formula, space group, system, method, remark, result
MoV₂O₈, Cmm2, +2% uniaxial strain along [001], CHGNet 0.3.0 (machine-learned potential), -, strain energy per atom 0.726 meV per atom; uniaxial stress (tension positive) 0.733 GPa
SnPdTi₆, Pm3̄, -, PET-OMAD-S (machine-learned potential), without LO-TO splitting, maximum zone-center phonon frequency (no LO-TO splitting) 274 1/cm
ZnRu₂V, P4/mmm, -1.5% uniaxial strain along [110], PET-MAD-S 1.6 (machine-learned potential), without LO-TO splitting, maximum zone-center phonon frequency (no LO-TO splitting) 284 1/cm
Au₂TiYGe₂, P3m1, -, GGA-PBEsol, -, lowest Γ-point phonon frequency excluding acoustic modes (imaginary reported as negative) 35.70 1/cm